Simulation summary

Task: estimate the r2SCAN + spin-orbit coupling result for LiMnPO4 [Cmcm].
Answer: magnetic anisotropy energy 0.020 meV per magnetic atom

Q: What does r2SCAN+U give for MoOF2 [I4/m]?
A: The mean Bader basin volume (Mo) is 11.2 Å³, the mean Bader basin volume (O) is 16.5 Å³ and the mean Bader basin volume (F) is 14.7 Å³.

Task: estimate the DFT-r2SCAN result for Mn2MoGe [I4/mmm] (remark: elastically unstable).
Answer: elastic constant (C11) 170 GPa, elastic constant (C12) 178 GPa, elastic constant (C13) 90.8 GPa, elastic constant (C33) 168 GPa, elastic constant (C44) 81.4 GPa and elastic constant (C66) 122 GPa

Q: What does DFT-r2SCAN give for tetragonal Mn3Ge [I4/mmm]?
A: The quadrupole coupling size (Ge) is 6.87 MHz and the highest NQR line (Ge) is 1.14 MHz.